{"formula": "triclinic Ag2CuAsO4", "sg": "P1", "case": "n-type carriers", "xc": "r2SCAN + spin-orbit coupling", "remark": "The undoped crystal's own electrons and holes change the coefficient by 10 μV/K or more up to 10¹⁸ per cm³ at 300 K, up to 10¹⁹ at 600 K and up to 10²⁰ at 900 K, and the second set's often at heavier doping and lower temperature too. Those values hang on the gap, and on giving electrons and holes the same relaxation time. r2SCAN usually makes a gap too narrow. HSE06 gives these bands a gap of 1.07 eV", "highest power factor normalised by the relaxation time at room temperature [×10¹⁰ W/(m K² s)]": 6.4, "highest power factor normalised by the relaxation time at 600 K [×10¹⁰ W/(m K² s)]": 16, "highest power factor normalised by the relaxation time at 900 K [×10¹⁰ W/(m K² s)]": 26}
{"formula": "cubic GeSi7", "sg": "P-43m", "xc": "r2SCAN + spin-orbit coupling", "remark": "The undoped crystal's own electrons and holes change the coefficient by 10 μV/K or more up to 10¹⁸ per cm³ at 600 K and up to 10¹⁹ at 900 K, and the second set's often at heavier doping and lower temperature too. Those values hang on the gap, and on giving electrons and holes the same relaxation time. r2SCAN usually makes a gap too narrow. HSE06 gives these bands a gap of 0.94 eV", "intrinsic thermopower at room temperature [μV K⁻¹]": 117, "intrinsic thermopower at 600 K [μV K⁻¹]": 150, "intrinsic thermopower at 900 K [μV K⁻¹]": 120}
{"formula": "Gd2OSeF2", "sg": "P63/m", "xc": "r2SCAN meta-GGA", "lattice vibrational free energy at 50 K [meV per atom]": 42, "lattice vibrational free energy at 100 K [meV per atom]": 40, "lattice vibrational free energy at 200 K [meV per atom]": 25, "lattice vibrational free energy at 298 K [meV per atom]": 1, "lattice vibrational free energy at 600 K [meV per atom]": -114, "lattice vibrational free energy at 1000 K [meV per atom]": -325}
{"formula": "TaON", "sg": "C2/m", "case": "electrons", "xc": "HSE06 + spin-orbit coupling", "S at carrier concentration 1e+18 cm⁻³ and T = 300 K [μV K⁻¹]": -601, "S at carrier concentration 1e+19 cm⁻³ and T = 300 K [μV K⁻¹]": -404, "S at carrier concentration 1e+20 cm⁻³ and T = 300 K [μV K⁻¹]": -215, "S at carrier concentration 1e+21 cm⁻³ and T = 300 K [μV K⁻¹]": -65}
{"formula": "cubic HfFeRhAl", "sg": "F-43m", "xc": "r2SCAN meta-GGA", "average frequency weighted by the Hf partial VDOS [cm⁻¹]": 145, "average frequency weighted by the Fe partial VDOS [cm⁻¹]": 221, "average frequency weighted by the Rh partial VDOS [cm⁻¹]": 183, "average frequency weighted by the Al partial VDOS [cm⁻¹]": 291}
{"formula": "cubic diiridium phosphide (Ir2P)", "sg": "Fm-3m", "xc": "r2SCAN meta-GGA", "rms atomic displacement of iridium per Cartesian direction at 298 K [Å]": 0.062, "rms atomic displacement of phosphorus per Cartesian direction at 298 K [Å]": 0.061}
{"formula": "Ba2Mg2B2TeO10", "sg": "Cmce", "xc": "r2SCAN meta-GGA", "pressure dependence ∂νi/∂P of the highest-frequency vibration [cm-1/GPa]": 7.5, "Grüneisen parameter γi of the highest-wavenumber mode": 0.60, "lowest Grüneisen parameter among modes from 50 cm-1 upward": -0.2, "bulk modulus B [GPa]": 108}
{"formula": "anti-CdCl2-type yttrium hypocarbide", "xc": "r2SCAN+rVV10", "remark": "without LO-TO splitting", "highest phonon wavenumber at q = 0 (without LO–TO splitting) [cm⁻¹]": 384}
{"formula": "MnP4", "sg": "Cc", "xc": "r2SCAN meta-GGA", "static dielectric constant κ": 21.9}
{"formula": "tetragonal CaAg2F8", "sg": "I422", "xc": "r2SCAN + spin-orbit coupling", "intrinsic carrier density at 900 K [cm^-3]": 2.3e+16}
{"formula": "rhombohedral trimanganese tellurate (Mn3TeO6)", "sg": "R-3", "xc": "r2SCAN+U", "E_f [eV atom⁻¹]": -1.80}
{"formula": "GdFeO3-type monostrontium ruthenate", "xc": "r2SCAN meta-GGA", "remark": "may be too low, without LO-TO splitting", "maximum phonon frequency [cm⁻¹]": 627}